First-principles data

compound  symmetry  case  method  remark  calculated band gap [eV]  experiment
AgCuSnTe3  No. 11  uniaxial [100] strain of -1.6%  hybrid DFT (HSE06)  -  0.00  -
Cu2MgSSe3Si  No. 8  under biaxial strain of +1.6% in the (001) plane  DD-r2SCANH  -  2.40  -
Br2ClCs2INi  No. 6  -  PBEsol+DMFT  -  3.25  -
Zr2Ti2Ge3  C2/m  -  DFT (r2SCAN)  -  0.00  -
Co2IrRuSi4  No. 47  under 5 GPa pressure  optB88-vdW  -  0.00  -
SSe2TeZn4  No. 21  -  hybrid DFT (HSE06)  -  2.31  -
C4Ge2Hf3Pb3  No. 25  -  hybrid DFT (HSE06)  -  0.00  -
As3GaIn7Sb5  No. 156  under 8 GPa pressure  DFT (r2SCAN)  -  0.00  -
AuGaS2  I-42d  on the lattice of AgGaS2  vdW-DF2  -  0.00  -
ClGeH3  No. 36  under 2 GPa pressure  DD-r2SCANH  -  7.41  -
Ba2SrZr2HfO9  P-3m1  -  hybrid DFT (HSE06)  -  4.88  -
GaCl3  P-1  -  DFT (PBEsol)  -  4.02  -
fcc Ar  No. 225  under 4 GPa pressure  HSE06+D3  -  10.87  Ar (solid, Fm-3m) at ambient pressure: band gap = 14.16 eV
ClCsGeO6  No. 149  -  DFT (PBEsol)  doubtful: two programs disagree under PBEsol  1.83  -
Br12OsS2  No. 12  under 0.5 GPa pressure  HISS  -  1.81  -
KTl2TaSe4  I-42m  -  hybrid DFT (HSE06)  -  2.74  -